Computed values

* Zr2Ga (P63/mmc), (11-20) surface, 9.6 Å film: DFT-r2SCAN work function 3.98 eV